Simulation summary

- N2 O1 Si2 in Cmc21, orthorhombic, Nb atom occupying a Si lattice site: HSE06 hybrid DFT nearest-neighbour distance d_NN of Nb (neighbour: O), charge -2 1.79 Å, displacement of Nb from the lattice site in charge state -2 0.73 Å, nearest-neighbour distance d_NN of Nb (neighbour: O), charge -3 1.76 Å, displacement of Nb from the lattice site in charge state -3 0.76 Å
- carbon-doped oxide (SiCOH) with one CH3 for every three Si (amorphous Si30C10O55H30 model), reaction Si-CH3 + HF → Si-F + CH4 of one molecule with one Si-CH3 bond, at one 1.83 Å bond picked as typical, with the attacked Si bonded to 3 O and 1 C, and the leaving C to 3 H and 1 Si at angles of 110°, 110° and 112° to the bond: r2SCAN+rVV10 (remark: the glass is a bond-switching model) ZPVE contribution to the reactant-complex energy (w.r.t. the infinitely separated molecule and glass) 0.08 eV, ZPE correction to the barrier measured from the separated reactants (free gas and empty glass) -0.02 eV, ZPE-corrected minus uncorrected reaction energy (relative to the free gas and the empty glass, by-product released to the gas phase) 0.04 eV
- ZrO2 in P42/nmc, vanadium (V, which isn't a vacancy) on Zr's site: G0W0@r2SCAN + r2SCAN relaxation energies (remark: less sure for a partly filled d or f shell; a charge may not be stable; the host's gap may be too narrow; not converged with the cell's size; not checked against measurements) charge-state transition level (0/+1) referenced to the VBM 2.91 eV
- substitutional Pt on the Mo site in freestanding 2H-MoSe2 monolayer: HSE06 hybrid DFT q at E_F = E_VBM + E_g/2 0.00 e, largest stable q (signed) 1 e, minimum stable defect charge q_min -1 e
- cubic Y2O3 in Ia-3, Ge on Y's site, on the 8a site with 6 O neighbours at a mean 2.28 Å: r2SCAN with HSE06 band edges (remark: the host's gap may be too narrow; this method missed its lab check) charge-state transition level (-1/+1) referenced to the VBM 3.62 eV, charge-state transition level (-1/+1) under the CBM 2.04 eV
- Si at the coincidence interface of Ir(111) with N-terminated TiN(111), substituting on the most open Ir site, one solute atom per 1.02 nm², matched at 16:13 surface cells, rotated by 13.9°, TiN strained by 0.8% and 0.8%: r2SCAN meta-GGA (remark: not checked against measurements; an idealized interface, with no sites tried inside the TiN) E_seg vs. substitutional solute in bulk Ir (E_seg < 0: segregation favored) -0.68 eV
- V_Al on the Al-terminated D0_22 Al3V(001) surface, ideal cut, lowest-energy termination: RPBE (remark: the same calculation in r2SCAN missed its lab check on pure metals' adatoms; this ideal face wouldn't be stable in equilibrium) activation energy for migration 0.34 eV
- wurtzite AlN in P63mc, P on N's site, in its lowest form at each charge: r2SCAN meta-GGA (remark: not checked against measurements) minimum eigenvalue of the elastic dipole tensor P(q = +1), electron chemical potential at the VBM (positive for a defect that expands the host) 18.8 eV, intermediate principal double-force moment of the defect (elastic dipole, positive = expansive), charge +1, Fermi level at the top of the valence band 19.2 eV, highest elastic dipole principal value for the defect with charge +1, Fermi level at the top of the valence band (expansion positive) 19.2 eV
- clean Pt(111) surface, reaction Hf(MeCp)2Me2 → Hf(MeCp)Me2* + MeCp* (Hf(MeCp)2Me2 = dimethylbis(methylcyclopentadienyl)hafnium), 1.07 nm² cell, gas at 10 Pa: transition-state theory on r2SCAN+rVV10 (remark: this method missed its lab check on sticking probabilities; a higher saddle may lie on the way; a lower, reacted state exists; crowded by its periodic images; its electronic state is in doubt; the saddle may be that of another motion) Arrhenius activation energy E_a with the adsorbed state as initial state, T = 250 °C 0.03 eV, log10 of the frequency factor for reaction of the adsorbed molecule in s⁻¹ at 250 °C 12.5, log10(k/s⁻¹) from the adsorbed state at 250 °C 12.2, log k_b (base 10, backward reaction, s⁻¹) at 250 °C -5.8, log10 of the reactive uptake coefficient at 250 °C 0.0
- methylated amorphous SiO2 (a model of SiOCH), with 2.8 Si-CH3 and 1.4 OH per nm², reaction AcOH → OAc* + H* (by O-H scission, opening one of the surface's Si-O bonds; AcOH = acetic acid), 1.45 nm² cell, gas at 10 Pa: transition-state theory on optB88-vdW//r2SCAN+rVV10 (remark: r2SCAN+rVV10 missed its lab check on sticking probabilities; a lower, reacted state exists; one patch of a glass that a learned potential made; the slab may have a lower form; with estimated vibrations) log10(k/s⁻¹) from the adsorbed state at 250 °C -3.4
- dissociative electron ionisation of an isolated RuCl(CO)4 molecule into Ru(CO)4⁺, atomic chlorine and 2 outgoing electrons: B2GP-PLYP-D3(BJ)//ωB97X-D3(BJ) (remark: not checked against measurements) 0 K thermochemical threshold energy 10.39 eV
- C at a subsurface interstitial site of the Co/Si-terminated CoSi2(110) surface, 1.2 C atoms/nm², most stable site up to 2.15 Å deep: RPBE on rescaled rev-vdW-DF2 geometries (remark: the same calculation in rev-vdW-DF2 missed its lab check on pure metals) absorption energy (C referenced to gas-phase CH4 − 2 H2, negative = exothermic) 3.18 eV, energy relative to the C adatom 0.54 eV
- single adatom of Mo at a step of type A (square microfacet) on Ir(111): transition-state theory on PBEsol with r2SCAN+rVV10's prefactor (remark: the same calculation in r2SCAN+rVV10 missed its lab check on barriers) ledge-diffusion hop rate per path along the step bottom at 25 °C 7.9e-09 s⁻¹, ledge-diffusion hop rate per path along the step bottom at 100 °C 0.00013 s⁻¹, ledge-diffusion hop rate per path along the step bottom at 250 °C 9.0 s⁻¹, ledge-diffusion hop rate per path along the step bottom at 400 °C 4200 s⁻¹
- aqueous [Hf(H3SiO4)(OH)3(H2O)2] complex, octahedral, singlet, ligand bound by 1 O, protonated at O ×3; ligand, in any protonation state: silicate: ωB97M-V/SMD//B3LYP-D4 with 12 explicit outer waters sum of IAO charges on the outer-shell water molecules 0.18 e
- F2 adsorbed on 4H-SiC(0001), with one H on each top Si atom, coverage 1.02 per nm², intact: r2SCAN+rVV10 (remark: at best metastable, as a reacted form is lower in r2SCAN+rVV10) surface preparation energy (distortion to the adsorption geometry) 0.00 eV, distortion energy of the adsorbate, E_dist,ads 0.00 eV, interaction energy between the distorted adsorbate and distorted surface -0.09 eV, nonlocal dispersion contribution to the adsorption energy -0.06 eV, ΔE_ZPE on adsorption 0.01 eV, highest harmonic ν̃ of the adsorbate 1018 cm-1
- CHCHCHC adsorbed on Rh(111) precovered with 3.0 I per nm², 1.01 nm² cell: optB88-vdW//rev-vdW-DF2 (remark: the same calculation in rev-vdW-DF2 missed its lab check on clean surfaces) formation energy ΔE_f with respect to gaseous CH4 and H2 4.03 eV, adsorption energy penalty vs. the clean surface (positive = weaker binding) 0.15 eV
- amorphous Ta2O5 film surface with an areal OH density of 4.7/nm², H2 adsorbed on a full inhibitor layer of butylphosphonic acid (bound by BuPO3H2 + OH* → PC4H10O3* + H2O; 4.7 per nm²), 1.27 nm² cell: r2SCAN+rVV10 (remark: this method missed its lab check on layers' densities and losses; one patch of a glass that a learned potential made; the reference surface relaxed to a lower form; the slab has a lower form) adsorption energy for molecular (undissociated) adsorption, negative if favorable -0.15 eV
- Zn atom at the Σ3 twist boundary on the (110) plane of bcc Mo, substituting on the most compressed Mo site, one solute atom per 0.84 nm²: r2SCAN meta-GGA (remark: this method missed its lab check) E_seg vs. substitutional solute in bulk Mo (E_seg < 0: segregation favored) 0.12 eV
- 3C-SiC (F-43m) with Al on 0.926% of the Si sites (4.5×10²⁰ cm⁻³), periodic array of neutral dopants, at the undoped r2SCAN lattice, no spin-orbit coupling: TASK on r2SCAN geometries (remark: not checked against measurements) distance of E_F below the VB edge (undoped host, equal number of holes, jellium countercharge) 0.068 eV
- CaZrO3 in its perovskite form, (111) film at +2% biaxial strain, space group P21/c, pseudocubic axes a ≤ b ≤ c: DFT (PBEsol) (remark: not checked against measurements) a-axis lattice constant 4.004 Å, unit-cell dimension b 4.004 Å, lattice parameter c 4.040 Å, unit-cell volume per formula unit (V/Z) 64.70 Å³, mean angle subtended at a shared anion by adjacent octahedral cations 145.4 deg, largest cell-angle deviation Δθ_max from 90° 1.9 deg
- OsSi(110), CsCl structure type, smooth bare surface, primitive surface cell: PBEsol + Boltzmann transport (remark: the same calculation in r2SCAN missed its lab check on pure metals) complement of the specularity parameter, 1 - p (0 for specular scattering) 0.533, resistivity increase due to surface scattering times film thickness, per surface, for thick films, averaged over the direction of current flow 16.01 μΩ cm nm, Δρ·d per surface, thick-film limit, I ∥ [001] 5.09 μΩ cm nm, Δρ·d per surface, thick-film limit, I ∥ [1-10] 26.87 μΩ cm nm, diffuse scattering fraction 1 - p before relaxation (0 for specular scattering) 0.587, surface-scattering contribution to the resistivity–thickness product per surface, thick-film limit, for fully diffuse scattering (p = 0) 30.04 μΩ cm nm
- the gas-phase dissociative electron attachment e⁻ + Hacnac → CH3NHC(CH2)CHC(O)CH3⁻ + H, parent molecule: 4-methylamino-3-penten-2-one: PBE0-D3(BJ)//ωB97X-D3(BJ) (remark: not checked against measurements) 0 K thermochemical threshold energy 2.02 eV
- amorphous Si3N4 with 4.3 NH2 and 4.3 NH per nm², reaction PH2(tBu) → C4H10P* + H* (by P-H scission, with the H going to the surface's N, opening one of the surface's Si-N bonds; PH2(tBu) = (tert-butyl)phosphine), 1.16 nm² cell: r2SCAN+rVV10 (remark: not checked against measurements; its edge-sharing tetrahedra may be unusually reactive; one patch of a glass that a learned potential made; the slab has a lower form) reaction energy before product desorption, relative to the separated reactants 0.26 eV
- Cd1 Li2 Pb1 in Fm-3m, cubic, r2SCAN structure: r2SCAN meta-GGA ρλ at constant λ 11.5 ×10⁻¹⁶ Ω m²
- hydroxylated monoclinic HfO2 (-111) facet with 2.3 terminal OH and 2.3 μ-OH groups per nm², Hf atom (in C9H17HfN2; bonded to 2 N and 5 C, and to 2 O of the surface) of the adsorbed product of the step O-H* + HfCp(NMe2)3 → O-Hf(C5H5)(NMe2)2* + HNMe2, coverage 0.76 per nm²: r2SCAN on r2SCAN+rVV10 geometries (remark: the product may have lower forms) Q_Bader of Hf (ground state) 2.37 e, Bader charge on Hf in the core-hole state, including the charge of the hole 2.34 e, gain in QTAIM electron population of the adsorbate due to the core hole (exaggerates the charge transfer) 0.36
- oxygen adatom defect on an unsupported buckled honeycomb arsenic monolayer: HSE06 hybrid DFT (remark: such sites, shapes and spins missed their lab check) spin magnetic moment per supercell, charge state 0 0.0 Bohr magnetons, d_min(O–As) in charge state 0 1.79 Å, Δz of O above the outermost atomic plane (q = 0) 0.69 Å, net Bader charge of O in the 0 charge state -1.20 e, spin magnetic moment per supercell, charge state -2 0.0 Bohr magnetons, d_min(O–As) in charge state -2 1.87 Å
- Al2O3 on In-terminated InP(001), O atom (bonded to 4 Al at 1.87 to 1.93 Å; 4.4 Å into the amorphous Al2O3 from the interface) in a stack: HSE06 hybrid DFT (remark: one small model of the interface) ground-state IAO charge of O -0.86 e
- (2×1)-reconstructed Si(100) carrying one Br on every dimer atom, etch step Br2(g) → Br (held as an anion, near the surface but with no covalent bond to it) + Br (on its neighbour Si and the site's own Si), with the surface's Si-Si (the named bond) parted (the first reaction of Br2 near the Si-Si back bond of (*Si)2SiBr2; once the site has reacted with 1 Br2), 1.18 nm² cell: rev-vdW-DF2//r2SCAN+rVV10 (remark: not checked against measurements; includes the strain of a crowded layer; one ligand starts as a bridge to another atom) E_ads before reaction (negative = bound) -0.32 eV, ΔE_rxn (separated reactants → product) 0.86 eV
- gas-phase reaction e + CoCl2(OH) → CoCl(OH) + Cl⁺ + 2e: r2SCAN-D4//ωB97X-D3(BJ) (remark: not checked against measurements) 0 K thermochemical threshold energy 15.70 eV
- clean Al(111) surface, Cl atom (in ClH2Si; bonded to Si, and to Al of the surface) of reacted SiH2Cl2 (split into ClH2Si (on Al) and Cl (on Al)), coverage 0.91 per nm²: r2SCAN+rVV10 (remark: other products may be lower) r(Cl-Si) 2.23 Å, length of the Cl-Al bond to the substrate 2.53 Å, height z (z = 0 at the top heavy atom of the adsorbate-free surface) 2.7 Å
- cubic AlAs, Ta atom occupying an Al lattice site, neutral, 2 unpaired electrons: DFT (PBEsol) direction-independent on-site spring constant k of tantalum 14.7 eV/Å²
- Ba1 Cd2 Pt1 in Cmcm, orthorhombic, r2SCAN structure, axes a < c < b: r2SCAN with spin–orbit coupling + Boltzmann transport with a constant mean free path (remark: the same calculation in r2SCAN missed its lab check; so anisotropic that a polycrystal's value can lie far from the mean) apparent charge-carrier density from the modulus of the mean Hall constant at 295 K 3.93 ×10²² cm⁻³, Hall mobility at 295 K divided by the mean free path in nm 0.772 cm² V⁻¹ s⁻¹